DFT results

bilayer of α-In2Se3-type In2S3 (fourfold side up) on α-In2Se3-type In2S3 (fourfold side down) in AbBcA AcBbA stacking, at +2% biaxial strain, sites lettered from the bottom, anions in capitals | optB86b-vdW (remark: not checked against measurements) | energy relative to AbBcA BaCcB stacking 114.10 meV per unit cell | interlayer spacing between the facing atomic planes 3.703 Å